Calculated properties

formula & space group & system & functional & remark & result \\
\hline
intermetallic Fe6Co & R-3m & - & BEEF-vdW & - & DOS near EF (about ±0.2 eV) 0.732 states/eV per atom; spin polarization near the Fermi level 28.65 %; largest atomic spin magnetic moment 2.500 μB \\
double perovskite La2FeCoO6 & R-3 & uniaxial [0001] strain of -2.25%, laterally clamped & PBEsol & - & largest atomic spin magnetic moment 3.324 μB; strain energy 5.817 meV atom⁻¹; uniaxial tensile stress (negative in compression) -7.576 GPa \\
mercury nickel silicide Hg3Ni4Si & P4/mmm & pressurized to 9 GPa & r2SCAN & - & atomic volume 13 Å3/atom \\
La2Te2S & R-3m & ε_biax = -3% in the (0001) plane & PBE0-1/3 & - & calculated band gap Eg 2.5 eV \\
Sc4AsS4 & I4/m & - & MACE-MPA-0 (machine-learned potential) & without LO-TO splitting & top zone-centre optical mode 279 1/cm \\
K2NbBr2I4 & I4/mmm & - & SevenNet-0 (machine-learned potential) & doubtful: it relaxed to a cell whose proportions differ from the given one's by over 8%; without LO-TO splitting & top zone-centre optical mode 231 1/cm \\
intermetallic IrAgNi2Al4 & I4mm & - & LDA & - & ΔEf -0.6 eV atom⁻¹ \\
Cu2MgSnSTe3 & Cm & - & MACE-MPA-0 (machine-learned potential) & - & lowest zone-center optical phonon frequency (negative if imaginary) 50.42 1/cm \\
Co4Al3Ge & Pmmm & -1% uniaxial strain along [001] & PBEsol+DMFT & - & maximum dynamically screened moment of a d shell in the paramagnetic state 0.270 μB; largest unscreened (instantaneous) d-shell local moment 1.338 μB; quasiparticle mass enhancement 1.524 \\
intermetallic La2Ir3CuGa4 & P-4m2 & under biaxial strain of +2% in the (110) plane, other dimensions fixed & optPBE-vdW & - & DOS near EF (about ±0.2 eV) 0.726 states/eV per atom \\
cadmium rhodium cobalt carbide CdRhCo2C & P4/mmm & - & PBEsol & - & total magnetic moment per atom 0.2 μB per atom \\
titanium niobium antimonide TiNbSb & P4/nmm & - & PBEsol & - & atomic volume 18 Å3/atom \\